DFT results

CaIn2SnO6 (R3) / HSE06 / theoretical maximum bandgap in the neighbourhood of the Fermi energy: 3.321 eV / theoretical highest occupied to lowest unoccupied eigenvalue gap: 3.321 eV
Ca2CdSbBi (Cmc21) / r²SCAN / unit-cell parameter a: 4.680 Å / lattice constant b: 17.76 Å / cell length c: 7.341 Å
orthorhombic Al3As2Sb (Pmn21, no. 31) / PBEsol / isotropic aggregate VP: 5.333 km/s / polycrystalline transverse sound velocity: 3.000 km/s / θD from elastic constants: 340.7 K
orthorhombic silicon monotelluride (Cmc21, no. 36), ultrathin sheet, 2 ML / rVV10 / E_vac − E_VBM: 4.56 eV
(1 0 0) orthorhombic In3Ga2PSb4 surface (Imm2, no. 44), film thickness 8.8 Å / HSE06 (remark: doubtful: it includes the strain energy of another functional's geometry) / γ_surf: 0.41 J/m^2
monoclinic Mg2PbSnS4 (P2/m, no. 10), neutral Mg vacancy (site 2 of 2), simulation box of 32 atoms / mBEEF / theoretical maximum bandgap in the neighbourhood of the Fermi energy: 0.571 eV / theoretical highest occupied to lowest unoccupied eigenvalue gap: 0.571 eV
tetragonal ZrTi2C3 (I4/mmm, no. 139) / HISS / DOS within ~0.2 eV of EF: 0.086 states/eV per atom
(1 0 0) tetragonal Ag2CdGeS4 surface (I-42m, no. 121), film thickness 13.9 Å / HSE12 / E_vac − E_VBM: 7.01 eV